DFT results

compound, space group, system, theory, remark, E_surf [J/m2]
OSc6Zr2, C2/m, "(100) surface plane, 5.8-Å-thick slab", SevenNet-0 (machine-learned potential), -, 1.2
GeIrMnTi, F-43m, "(110) surface plane, 4.2-Å-thick slab", r2SCAN, doubtful: it includes the strain energy of another functional's geometry, 1.5